Calculated properties

Formula; System; Method; Remark; Initial-state Zn 1s binding-energy shift (relative to its element's mean in the defect-free film) [eV]; Initial-state Zn 1s binding-energy shift (relative to the same atom without the defect) [eV]
InGaZnO4 in the amorphous state; "Zn atom (bonded to 5 O; to 6 O without the defect; 2.32 Å from the defect) at an O vacancy holding one H (charge +1; as H on metal; the missing O was bonded to 2 In, 1 Ga and 1 Zn; nearest metals Ga at 2.0 Å, In at 2.3 Å, Zn at 2.3 Å, In at 2.4 Å and Zn at 3.3 Å)"; r²SCAN; "not checked against measurements; a learned potential made the glass; without the cell's charged background, about 0.2 eV higher per unit of positive charge; with the core hole its sign may differ"; -0.03; 0.46